PBEsol run on ZnMoN₂ (No. 187) finished: formation energy from the elements = -0.10 eV per atom